We ran HSE06 on r2SCAN geometries on a Ga atom (with a share of the trapped electrons; neighbours O at 1.91, 1.95 and 1.97 Å; nearest metal Ga at 2.50 Å; 1.67 Å from the defect) at an O vacancy holding one H (charge -1; as H on metal; the missing O was bonded to 3 Ga; nearest metals Ga at 1.7 Å, Ga at 1.9 Å, Ga at 2.1 Å, Ga at 3.1 Å and Ga at 3.3 Å) in Ga₂O₃ (amorphous) (remark: such values missed their lab check; a learned potential made the glass; metals trap two of the electrons; includes a lasting rearrangement of the glass) and found that its ⁷¹Ga quadrupolar coupling constant C_Q is -27.8 MHz and its quadrupolar asymmetry parameter ηQ is 0.56. We ran DFT (r2SCAN) on a Ga atom (bonded to 4 O at 1.82 to 1.88 Å) (the higher in coupling of 2 such) in a-InGaO (In:Ga = 1:2) (defect-free, quenched sample 5) (remark: such values missed their lab check; a learned potential made the glass; the sign means little, as η is near 1) and found that its ⁷¹Ga quadrupolar coupling constant C_Q is -8.0 MHz and its quadrupolar asymmetry parameter ηQ is 0.97. We ran DFT (r2SCAN) on a Ga atom (bonded to 4 O at 1.83 to 1.89 Å) (the lower in coupling of 2 such) in a-GaZnO (Ga:Zn = 2:1) (defect-free, quenched sample 6) (remark: such values missed their lab check; a learned potential made the glass) and found that its ⁷¹Ga quadrupolar coupling constant C_Q is 9.3 MHz and its quadrupolar asymmetry parameter ηQ is 0.75. When a Ga atom (bonded to 4 O; 2.91 Å from the defect) at interstitial H (charge -1; as H on metal; nearest metals Zn at 1.7 Å, Ga at 1.7 Å, Zn at 2.5 Å, Ga at 2.9 Å and Ga at 3.1 Å) in a-GaZnO (Ga:Zn = 5:1) is calculated with DFT (r2SCAN) (remark: such values missed their lab check; a learned potential made the glass; usually not the lowest form at this charge), the ⁷¹Ga quadrupolar coupling constant C_Q is -18.5 MHz and the quadrupolar asymmetry parameter ηQ is 0.69. When a Ga atom (neighbours O at 1.82, 1.93 and 1.94 Å; H at 1.54 Å; nearest metal Zn at 3.09 Å; 1.54 Å from the defect) at an O vacancy holding one H (charge +1; as H on metal; the missing O was bonded to 2 Ga and 1 Zn; nearest metals Ga at 1.8 Å, Ga at 2.7 Å, Zn at 3.0 Å, Zn at 3.5 Å and Ga at 3.6 Å) in a-GaZnO (Ga:Zn = 1:1) is calculated with LAK on r2SCAN geometries (remark: such values missed their lab check; a learned potential made the glass), the ⁷¹Ga quadrupolar coupling constant C_Q is -30.5 MHz and the quadrupolar asymmetry parameter ηQ is 0.30. We ran DFT (r2SCAN) on a Ga atom (bonded to 4 O; 3.70 Å from the defect) at an O vacancy holding two H (charge 0; as two H on metals; the missing O was bonded to 1 In and 2 Ga; nearest metals Ga at 1.6 Å, Ga at 2.1 Å, In at 2.4 Å, Ga at 3.2 Å and Ga at 3.6 Å) in a-InGaO (In:Ga = 1:5) (remark: such values missed their lab check; a learned potential made the glass) and found that its ⁷¹Ga quadrupolar coupling constant C_Q is 8.9 MHz and its quadrupolar asymmetry parameter ηQ is 0.27. We ran HSE06 on r2SCAN geometries on a Ga atom (bonded to 5 O at 1.81 to 2.09 Å) in a-InGaO (In:Ga = 1:1) (defect-free, quenched sample 8) (remark: such values missed their lab check; a learned potential made the glass) and found that its ⁷¹Ga quadrupolar coupling constant C_Q is -15.9 MHz. We ran LAK on r2SCAN geometries on a Ga atom (bonded to 4 O; 3.35 Å from the defect) at interstitial H (charge +1; as a hydroxyl; nearest metals Ga at 2.3 Å, Zn at 2.4 Å, Zn at 2.4 Å, Ga at 2.7 Å and Zn at 2.7 Å) in amorphous mixed oxide of indium, gallium and zinc in the atomic proportions 1:3:2 (remark: such values missed their lab check; a learned potential made the glass) and found that its ⁷¹Ga quadrupolar coupling constant C_Q is 13.7 MHz. We ran LAK on r2SCAN geometries on a Ga atom (bonded to 4 O; 3.46 Å from the defect) at an O vacancy holding two H (charge +2; as one H on metal and a hydroxyl; the missing O was bonded to 1 In and 2 Ga; nearest metals Ga at 2.0 Å, Ga at 2.1 Å, In at 2.4 Å, In at 3.0 Å and Ga at 3.7 Å) in a-InGaO (In:Ga = 2:1) (remark: such values missed their lab check; a learned potential made the glass) and found that its ⁷¹Ga quadrupolar coupling constant C_Q is -17.8 MHz. We ran LAK on r2SCAN geometries on a Ga atom (bonded to 6 O; 3.74 Å from the defect) at an O vacancy holding one H (charge -1; as H on metal; the missing O was bonded to 2 In, 1 Ga and 1 Zn; nearest metals Ga at 1.9 Å, Zn at 2.1 Å, In at 2.2 Å, In at 2.4 Å and In at 3.6 Å) in amorphous mixed oxide of indium, gallium and zinc in the atomic proportions 3:2:1 (remark: such values missed their lab check; a learned potential made the glass; it may ionize in a larger cell; metals trap two of the electrons, and in HSE06 such forms are almost never as stable as charge +1) and found that its ⁷¹Ga quadrupolar coupling constant C_Q is 14.8 MHz. We ran HSE06 on r2SCAN geometries on a Ga atom (bonded to 4 O at 1.82 to 1.90 Å) in amorphous mixed oxide of indium, gallium and zinc in the atomic proportions 1:1:2 (defect-free, quenched sample 7) (remark: such values missed their lab check; a learned potential made the glass; the sign means little, as η is near 1) and found that its ⁷¹Ga quadrupolar coupling constant C_Q is 11.2 MHz. We ran HSE06 on r2SCAN geometries on a Ga atom (bonded to 4 O; 3.79 Å from the defect) at an O vacancy (charge +2; the missing O was bonded to 1 In, 1 Ga and 1 Zn; nearest metals Zn at 1.9 Å, In at 2.2 Å, Zn at 2.5 Å, Ga at 3.1 Å and Zn at 3.4 Å) in non-crystalline InGaZnO₄ formed by cooling at 270 kelvin per picosecond (remark: such values missed their lab check; a learned potential made the glass; includes a lasting rearrangement of the glass) and found that its ⁷¹Ga quadrupolar coupling constant C_Q is 14.4 MHz. When a Ga atom (bonded to 4 O; to 5 O without the defect; 3.92 Å from the defect) at interstitial H (charge -1; as a hydroxyl; nearest metals Zn at 2.4 Å, Ga at 2.4 Å, Ga at 2.4 Å, Ga at 2.5 Å and Ga at 2.7 Å) in amorphous In-Ga-Zn oxide (In:Ga:Zn = 1:4:1) is calculated with DFT (r2SCAN) (remark: such values missed their lab check; a learned potential made the glass; metals trap two of the electrons, and in HSE06 such forms are almost never as stable as charge +1; includes a lasting rearrangement of the glass; the sign means little, as η is near 1), the ⁷¹Ga quadrupolar coupling constant C_Q is 22.1 MHz and the quadrupolar asymmetry parameter ηQ is 0.95. When a Ga atom (bonded to 4 O; 3.30 Å from the defect) at interstitial H (charge -1; as a hydroxyl; nearest metals Zn at 2.4 Å, Zn at 2.5 Å, Zn at 2.5 Å, Zn at 2.8 Å and Zn at 3.1 Å) in a-GaZnO (Ga:Zn = 1:5) is calculated with HSE06 on r2SCAN geometries (remark: such values missed their lab check; a learned potential made the glass; it may ionize in a larger cell; metals trap two of the electrons, and in HSE06 such forms are almost never as stable as charge +1), the ⁷¹Ga quadrupolar coupling constant C_Q is -13.5 MHz. When a Ga atom (with a share of the trapped electrons; neighbours O at 1.90, 1.96 and 2.01 Å; nearest metal Ga at 2.62 Å; 1.43 Å from the defect) at an O vacancy with one H 2.9 Å away (charge -1; as H on metal; the missing O was bonded to 1 In and 2 Ga; the metals nearest to the vacant site are Ga at 1.4 Å, Ga at 1.6 Å, In at 2.2 Å, Ga at 2.8 Å and Ga at 3.5 Å) in amorphous mixed oxide of indium, gallium and zinc in the atomic proportions 2:3:1 is calculated with DFT (r2SCAN) (remark: such values missed their lab check; a learned potential made the glass; metals trap two of the electrons, and in HSE06 such forms are almost never as stable as charge +1), the ⁷¹Ga quadrupolar coupling constant C_Q is -22.9 MHz and the quadrupolar asymmetry parameter ηQ is 0.24. When a Ga atom (bonded to 4 O; 3.67 Å from the defect) at an O vacancy (charge 0; the missing O was bonded to 1 In, 1 Ga and 1 Zn; nearest metals Ga at 1.7 Å, Zn at 1.8 Å, Zn at 2.6 Å, In at 2.9 Å and Ga at 3.7 Å) in amorphous mixed oxide of indium, gallium and zinc in the atomic proportions 2:1:2 is calculated with DFT (r2SCAN) (remark: such values missed their lab check; a learned potential made the glass), the ⁷¹Ga quadrupolar coupling constant C_Q is 17.6 MHz and the quadrupolar asymmetry parameter ηQ is 0.43. When a Ga atom (bonded to 5 O; 3.97 Å from the defect) at an O vacancy holding two H (charge 0; as two H on metals; the missing O was bonded to 2 Ga and 1 Zn; nearest metals Zn at 1.7 Å, Ga at 1.9 Å, Ga at 2.1 Å, Ga at 3.1 Å and Zn at 3.3 Å) in amorphous mixed oxide of indium, gallium and zinc in the atomic proportions 1:2:1 is calculated with HSE06 on r2SCAN geometries (remark: such values missed their lab check; a learned potential made the glass; the sign means little, as η is near 1), the ⁷¹Ga quadrupolar coupling constant C_Q is -16.2 MHz.